Compound, Symmetry, Case, Functional, Remark, Result
TiMo3S2Te6, "P3m1, trigonal", "tellurium-site bismuth (site 1 of 6), 1 out of 24", rVV10, -, substitutional energy 0.79 eV
Sr2AgBi, Fm-3m, "(110) surface, 14.0 Å film", TM, doubtful: it includes the strain energy of another functional's geometry, specific surface energy 0.63 J m⁻²